- Sr6Te3S2Se (No. 5): BEEF-vdW (remark: doubtful: it includes the strain energy of another functional's geometry) mixing enthalpy with respect to C2/m Sr6S5Se and C2/m Sr6Te5Se 36.70 meV atom⁻¹